DFT results

Crystal & Space group & Case & Functional & Remark & Result & experiment \\
\hline
Li2FeF4 & No. 111 & - & r2SCAN+U & - & formation energy -2.77 eV/atom & - \\
V6ZnSn & Pmma & no spin & r2SCAN & - & density 7.13 g/cm³; cohesive energy 4.14 eV/atom; states at Fermi level 0.845 per eV per atom & - \\
Li3FeO4 & No. 31 & - & r2SCAN+U & - & magnetic moment 0.00 μB/atom & - \\
Sr2MgS3 & No. 194 & - & r2SCAN+rVV10 & - & density 3.38 g/cm³; cohesive energy 4.53 eV/atom & - \\
Fe3Ge & I4/mmm & - & r2SCAN & - & magnetic moment 1.96 μB/atom & Fe3Ge (Ni3Sn type (D019), P63/mmc): saturation moment per atom = 1.65 μB (extrapolated to 0 K) \\
K4Si2(OH)F11 & P212121 & - & r2SCAN & - & magnetic moment 0.00 μB/atom & - \\
Ba3Ta4TcO15 & P4/mbm & - & r2SCAN & - & density 7.76 g/cm³; energy above competing phases 8 meV/atom; cohesive energy 6.86 eV/atom & - \\
Al2BiAs & No. 122 & - & r2SCAN+rVV10 & - & bulk modulus 60 GPa & - \\
ScSi3N5 & No. 87 & - & r2SCAN & - & density 3.15 g/cm³; cohesive energy 6.07 eV/atom & - \\
Ca2MnNbO6 & P1 & - & r2SCAN & - & largest atomic moment 3.45 μB; magnetisation 0.40 T; lead of parallel spins over the best other order 23 meV per magnetic atom & - \\
La3GaP4 & Cmc21 & - & r2SCAN+rVV10 & - & formation energy -1.44 eV/atom & - \\
Ti5W3In2 & No. 166 & - & r2SCAN & - & density 10.05 g/cm³; energy above competing phases 125 meV/atom; cohesive energy 5.27 eV/atom; states at Fermi level 0.86 per eV per atom & - \\
Mo2Re2H3 & No. 164 & (10-10) surface plane & r2SCAN & - & work function 4.62 eV & - \\
FeCo3Ni3B3 & No. 186 & - & PBEsol & - & largest atomic moment 1.56 μB; magnetisation 0.61 T; size of the spin polarisation at Fermi level 26 %; lead of parallel spins over the best other order 20 meV per magnetic atom & - \\
Fe3Pt8Al & C2/m & - & r2SCAN & - & mass that the first step takes up as S 5.5 % & - \\
Cu2IrO5 & No. 1 & - & r2SCAN & - & largest atomic moment 0.71 μB; magnetisation 0.13 T; size of the spin polarisation at Fermi level 11 % & - \\
Ti2VFe3Ge3 & Pnma & double counting: fixed, bands: pbesol, kelvin: 600 & PBEsol+DMFT at 600 K with a fixed double counting, paramagnetic & - & paramagnet's gap by DMFT 0.0 eV; paramagnet's largest lasting local moment along one axis by DMFT 1.43 μB; largest instantaneous local moment along one axis by DMFT 2.12 μB & - \\
Fe2TaAl & No. 8 & - & r2SCAN & - & volume 13.7 Å³/atom & - \\
NaV4O8 & Cm & - & r2SCAN+U & - & magnetic moment 0.38 μB/atom & - \\
NiPtTaTe2 & No. 62 & - & r2SCAN+rVV10 & - & shear modulus 26 GPa; Young's modulus 67 GPa & - \\
Sr2TiSiO6 & P-1 & no spin & r2SCAN & - & density 4.44 g/cm³; cohesive energy 6.24 eV/atom & - \\
Zr3Co2Ni2Sn3 & No. 119 & - & PBEsol & - & volume 17.2 Å³/atom & - \\
LiSm2YTe5 & No. 12 & - & r2SCAN+rVV10 & - & density 5.82 g/cm³; energy above competing phases 17 meV/atom & - \\
ThTe2I2 & P-1 & (001) surface & r2SCAN+rVV10 & - & ionization potential 5.68 eV & - \\
BaYFe4Si4 & P4/mmm & - & r2SCAN & - & theoretical band gap 0.00 eV & - \\
Sr7Sc6TiO18 & No. 148 & (21-31) surface plane & r2SCAN & may be polar & surface energy 1.19 J/m2 & - \\
Tc5RuSb & No. 11 & without spin polarization & r2SCAN & - & formation energy 0.11 eV/atom & - \\
YCuNiS4 & No. 6 & - & r2SCAN+rVV10 & - & largest atomic moment 1.27 μB; magnetisation 0.00 T; size of the spin polarisation at Fermi level 0.00 %; lead of parallel spins over the best other order -132 meV per magnetic atom & - \\
Mo4B & No. 63 & - & r2SCAN & - & volume 13.5 Å³/atom & - \\
MnNbMo6S16 & No. 187 & - & r2SCAN & - & density 4.56 g/cm³; energy above competing phases 74 meV/atom; cohesive energy 4.69 eV/atom; states at Fermi level 0.33 per eV per atom & - \\
MnTcO3 & No. 161 & - & HSE06 & - & formation energy -1.72 eV/atom & - \\
Fr2CsScF6 & Fm-3m & (111) surface & r2SCAN & perhaps lowered by a distortion & surface energy 0.54 J/m2 & - \\